According to PBEsol, hexagonal PdSe2 (space group No. 194) (remark: doubtful: it includes the strain energy of another functional's geometry) has an E − E_pyrite of 227.9 meV/atom. At the PET-OMat-S (machine-learned potential) level, trigonal ZnSe2 (space group No. 164) (remark: doubtful: it includes the strain energy of another functional's geometry) shows an E − E_pyrite of 225.9 meV/atom. According to LDA, cubic MnS2 (space group No. 227) (remark: doubtful: it includes the strain energy of another functional's geometry) has an E − E_pyrite of 107.8 meV/atom.